{"compound": "MnN", "space_group": "P63/mmc", "method": "DFT (PBEsol)", "remark": "not the ground state", "mean atomic volume [Å3/atom]": 8.0}
{"compound": "ordered Hf₀.₅Zr₀.₅O₂", "space_group": "P2₁/c", "system": "(001) in-plane biaxial strain of +1.5%", "method": "CHGNet 0.3.0 (machine-learned potential)", "E(ε) − E(0) [meV/atom]": 5.213, "mean in-plane stress σ∥ (positive = tensile) [GPa]": 4.191}